Computed values

Crystal	Space group	Theory	Result
IrTe$_6$Cl$_3$	R$\bar{3}$c	r2SCAN+rVV10	average Bader charge of Ir -0.32 e; average Bader charge of Te 0.35 e; average Bader charge of Cl -0.59 e
Y$_3$Sn$_7$	Cmmm	DFT (r2SCAN)	average Bader charge of Y 1.56 e; average Bader charge of Sn -0.67 e
Ag$_6$Br$_5$F	P3m1	r2SCAN+rVV10	average Bader charge of Ag 0.48 e; average Bader charge of Br -0.43 e; average Bader charge of F -0.75 e
RbTlBr$_4$	Pnna	r2SCAN+rVV10	average Bader charge of Rb 0.85 e; average Bader charge of Tl 1.09 e; average Bader charge of Br -0.49 e
CsBeSbTe$_3$	P2$_1$/m	r2SCAN+rVV10	average Bader charge of Cs 0.77 e; average Bader charge of Be 1.53 e; average Bader charge of Sb 0.72 e; average Bader charge of Te -1.01 e
K3Ta3Si2O13	P-62m	DFT (r2SCAN)	average Bader charge of K 0.87 e; average Bader charge of Ta 3.10 e; average Bader charge of Si 3.33 e; average Bader charge of O -1.43 e
La$_3$AuGa$_2$	P4/mmm	DFT (r2SCAN)	average Bader charge of La 1.29 e; average Bader charge of Au -1.40 e; average Bader charge of Ga -1.24 e
HfTi$_2$NiRh$_2$Al$_3$	Amm2	DFT (r2SCAN)	average Bader charge of Hf 1.52 e; average Bader charge of Ti 1.41 e; average Bader charge of Ni -3.06 e; average Bader charge of Rh -2.56 e; average Bader charge of Al 1.28 e
Rb$_5$Au$_2$OCl	Immm	r2SCAN+rVV10	average Bader charge of Rb 0.79 e; average Bader charge of Au -0.80 e; average Bader charge of O -1.47 e; average Bader charge of Cl -0.88 e
La$_2$ScIn$_2$	C2/m	DFT (r2SCAN)	average Bader charge of La 1.22 e; average Bader charge of Sc 1.26 e; average Bader charge of In -1.85 e
C36H30I2P2Pd	P-1	r2SCAN+rVV10	average Bader charge of Pd 0.08 e; average Bader charge of C -0.14 e; average Bader charge of P 1.91 e; average Bader charge of H 0.06 e; average Bader charge of I -0.35 e
CaAg2	Cmcm	DFT (r2SCAN)	average Bader charge of Ca 1.38 e; average Bader charge of Ag -0.69 e
La$_2$FeCuN	P4/mmm	DFT (r2SCAN)	average Bader charge of La 1.37 e; average Bader charge of Fe 0.07 e; average Bader charge of Cu -1.16 e; average Bader charge of N -1.66 e
TiPd12In3	P4/mmm	DFT (r2SCAN)	average Bader charge of Ti 1.60 e; average Bader charge of Pd -0.34 e; average Bader charge of In 0.84 e
CoCrV$_4$O$_{12}$	P1	r2SCAN+U	average Bader charge of Co 1.49 e; average Bader charge of Cr 1.95 e; average Bader charge of V 2.28 e; average Bader charge of O -1.05 e
RbCuHfTe$_3$	P2$_1$/m	r2SCAN+rVV10	average Bader charge of Rb 0.79 e; average Bader charge of Cu 0.18 e; average Bader charge of Hf 1.85 e; average Bader charge of Te -0.94 e
MgPd$_2$F$_8$	C2/m	DFT (r2SCAN)	average Bader charge of Mg 1.81 e; average Bader charge of Pd 1.64 e; average Bader charge of F -0.63 e
Li$_2$CaIn	Fm$\bar{3}$m	DFT (r2SCAN)	average Bader charge of Li 0.83 e; average Bader charge of Ca 1.24 e; average Bader charge of In -2.91 e
AgTa(AsO$_4$)$_2$	P$\bar{3}$m1	DFT (r2SCAN)	average Bader charge of Ag 0.76 e; average Bader charge of Ta 3.15 e; average Bader charge of As 2.91 e; average Bader charge of O -1.22 e
Ni$_{12}$Zn$_3$Al	P4/mmm	DFT (r2SCAN)	average Bader charge of Ni -0.25 e; average Bader charge of Zn 0.32 e; average Bader charge of Al 2.06 e
Fr$_2$NaEuBr$_6$	Fm$\bar{3}$m	r2SCAN+rVV10	average Bader charge of Fr 0.87 e; average Bader charge of Na 0.87 e; average Bader charge of Eu 1.86 e; average Bader charge of Br -0.75 e
CaMoO$_3$(SeO$_3$)	P$\bar{1}$	DFT (r2SCAN)	average Bader charge of Ca 1.67 e; average Bader charge of Mo 2.83 e; average Bader charge of Se 2.11 e; average Bader charge of O -1.10 e
Zr$_3$NiPt$_2$Zn$_2$Al	Amm2	DFT (r2SCAN)	average Bader charge of Zr 1.70 e; average Bader charge of Ni -1.64 e; average Bader charge of Pt -2.27 e; average Bader charge of Zn -0.17 e; average Bader charge of Al 1.42 e
Pt4GeSi3	Pm	DFT (r2SCAN)	average Bader charge of Pt -1.02 e; average Bader charge of Ge 0.60 e; average Bader charge of Si 1.16 e
TaV$_3$Mo$_8$	Cmmm	DFT (r2SCAN)	average Bader charge of Ta 0.60 e; average Bader charge of V 0.55 e; average Bader charge of Mo -0.28 e
K$_2$TlCeBr$_6$	P2$_1$/c	r2SCAN+U	average Bader charge of K 0.87 e; average Bader charge of Tl 0.70 e; average Bader charge of Ce 1.99 e; average Bader charge of Br -0.74 e
Sr$_2$PdCu$_4$Si$_3$	P$\bar{4}$m2	DFT (r2SCAN)	average Bader charge of Sr 1.37 e; average Bader charge of Pd -0.55 e; average Bader charge of Cu -0.29 e; average Bader charge of Si -0.35 e
SrNi$_2$Fe(PO$_4$)$_3$	Imma	r2SCAN+U	average Bader charge of Sr 1.72 e; average Bader charge of Ni 1.41 e; average Bader charge of Fe 2.04 e; average Bader charge of P 3.87 e; average Bader charge of O -1.52 e
Ba$_3$IrAu	P2$_1$/m	DFT (r2SCAN)	average Bader charge of Ba 1.01 e; average Bader charge of Ir -1.29 e; average Bader charge of Au -1.74 e
Ca3P2	C2/m	r2SCAN+rVV10	average Bader charge of Ca 1.41 e; average Bader charge of P -2.12 e
Ba2CuGe	R3m	r2SCAN+rVV10	average Bader charge of Ba 0.83 e; average Bader charge of Cu -0.42 e; average Bader charge of Ge -1.23 e
BaCeCuTeSe$_2$	Cmcm	r2SCAN+rVV10	average Bader charge of Ba 1.44 e; average Bader charge of Ce 1.75 e; average Bader charge of Cu 0.22 e; average Bader charge of Te -1.04 e; average Bader charge of Se -1.19 e